Calculated properties

[HSE06] trigonal Rb₂GeF₆: theoretical smallest direct band-gap energy E_g,dir = 8.65 eV
[PBE] orthorhombic CsSnBr3 (Pnma): average volume per atom = 40.4 Å^3/atom
[r²SCAN+rVV10] FeCoPt₂ (P4/mmm): highest magnetic moment on any atom = 3.26 μB, magnitude of the spin polarisation of the Fermi-level density of states = 55 %
[r2SCAN] B2 ScCd (2 1 1) surface: surface energy σ = 1.33 J/m^2
[HSE06] SrCaNCl (P2₁/m): theoretical band gap E_g = 3.15 eV
[optB86b-vdW] PtSc₄Te₅ (C2/m): average volume per atom = 27.6 Å^3/atom
[r2SCAN] gamma-LiBO₂: ρ_calc = 2.89 g/cm³, crystal binding energy relative to isolated atoms = 5.89 eV per atom [experiment: LiBO2 (P21/c): density 2.18 g/cm³]
[r²SCAN0] KTaF6 (R-3m): theoretical smallest direct band-gap energy E_g,dir = 9.82 eV, ρ_calc = 4.49 g/cm³, signed distance to the hull of all other phases (positive above) = 9 meV per atom
[r2SCAN] Lu2OsO5 (C2/m): bulk modulus = 179 GPa
[an optimally tuned hybrid (PBE-based, with a spin-orbit correction)] monoclinic InTaO₄: theoretical smallest vertical gap minus fundamental gap at the optimally tuned hybrid level = 0.18 eV
[r2SCAN] Li₂NbVO₄ (P6₃/mmc): ρ_calc = 5.02 g/cm³, crystal binding energy relative to isolated atoms = 5.78 eV per atom
[r2SCAN] Li₂YPd₂As₂ (R3̄m): ρ_calc = 6.44 g/cm³, signed distance to the hull of all other phases (positive above) = -20 meV per atom, crystal binding energy relative to isolated atoms = 4.00 eV per atom, DOS at E_F = 0.20 per eV per atom
[r2SCAN] Gd₇Lu₂O₃N₇ (R3m): heat of formation = -2.30 eV per atom
[r2SCAN] BeTe (P4/nmm): ρ_calc = 4.48 g/cm³, signed distance to the hull of all other phases (positive above) = 124 meV per atom, crystal binding energy relative to isolated atoms = 3.38 eV per atom [experiment: BeTe (F-43m): cohesive energy 661 kJ/mol (heats of formation); BeTe (zincblende, F-43m): density 5.09 g/cm³ (calculated density)]
[PBE] clinopyroxene NaCrGe₂O₆: heat of formation = -1.76 eV per atom
[r²SCAN+rVV10] Eu₂IF₃ (P4/nmm): heat of formation = -3.60 eV per atom
[r²SCAN+U] V₃O₇ (P6₃/m): heat of formation = -2.30 eV per atom [experiment: V3O7 (C2/c): formation enthalpy -2327.9 kJ/mol (298 K)]
[r2SCAN] Na5InO4 (P-4m2): magnetic moment = 0.00 μ_B/atom
[r2SCAN] Li₂Gd₃Mg₁₃Ru₂ (Pmmm): highest magnetic moment on any atom = 7.18 μB, saturation magnetisation μ_0M_s = 0.19 T, magnitude of the spin polarisation of the Fermi-level density of states = 7 %
[PBE] MoOsAl₂ (P4mm): ρ_calc = 9.70 g/cm³, signed distance to the hull of all other phases (positive above) = 114 meV per atom, crystal binding energy relative to isolated atoms = 5.70 eV per atom, DOS at E_F = 0.18 per eV per atom
[PBE] NiSO4 (Cmcm): theoretical band gap E_g = 1.22 eV
[PBEsol] ZnBe₂N₂ (I4/mmm): magnetic moment = 0.00 μ_B/atom
[PBE] MgNb₂B₅ (Cmcm): ρ_calc = 5.57 g/cm³, signed distance to the hull of all other phases (positive above) = 39 meV per atom, crystal binding energy relative to isolated atoms = 6.38 eV per atom, DOS at E_F = 0.16 per eV per atom
[AFQMC on cohesion (against r²SCAN)] Cs₃As (Cmcm): ΔE_coh (AFQMC − DFT) = 0.03 eV per atom
[PBE] LaEuNi₂O₆ (Pmc2₁): shear elastic modulus = 63 GPa, Young's modulus = 168 GPa
[HSE06] Ga4SiS4 (I-4): theoretical band gap E_g = 3.08 eV
[PBE] BaSrAs2 (P212121): average volume per atom = 35.4 Å^3/atom
[evGW0 from r²SCAN] Sr2Sn (Pnma): E_g^dir (evGW₀) = 0.80 eV
[HSEsol] AgI (Cm): heat of formation = -0.34 eV per atom [experiment: AgI (phase not stated): formation enthalpy -61.8 kJ/mol (298 K)]
[r2SCAN] SrCaMnN₃ (Cc): theoretical smallest direct band-gap energy E_g,dir = 0.21 eV
[r²SCAN+U] KMnNO₄ (R3̄): ρ_calc = 3.14 g/cm³, signed distance to the hull of all other phases (positive above) = 455 meV per atom
[r2SCAN] LaMoN3H2 (P4mm): average volume per atom = 10.6 Å^3/atom